First-principles data

According to DFT (r2SCAN), BaLaNi10 (Pmmm) has an average Bader charge of Ba of 1.10 e, an average Bader charge of La of 1.45 e and an average Bader charge of Ni of -0.25 e.
According to DFT (r2SCAN), Ca3LaS4 (Cmmm) has an average Bader charge of Ca of 1.48 e, an average Bader charge of La of 1.71 e and an average Bader charge of S of -1.54 e.
According to DFT (r2SCAN), Sr3Mg2Ga4 (C2/m) has an average Bader charge of Sr of 1.32 e, an average Bader charge of Mg of 1.23 e and an average Bader charge of Ga of -1.61 e.
According to DFT (r2SCAN), Sc4AuAl3 (P4/mmm) has an average Bader charge of Sc of 1.39 e, an average Bader charge of Au of -1.82 e and an average Bader charge of Al of -1.25 e.